vapor-phase SiHCl insertion into a bond of GeH₄ producing GeH₃SiH₂Cl by transition-state theory with Eckart tunneling on ωB97M-V//ωB97X-D3(BJ) (remark: this method missed its lab check on rates; a lower saddle may exist; may be far slower at low pressure) -> log10 of the ratio of reaction rate to collision rate at 100 °C in the high-pressure limit -6.2, log10 of the ratio of reaction rate to collision rate at 200 °C in the high-pressure limit -5.7, log10 of the ratio of reaction rate to collision rate at 300 °C in the high-pressure limit -5.3, log10 of the ratio of reaction rate to collision rate at 400 °C in the high-pressure limit -5.0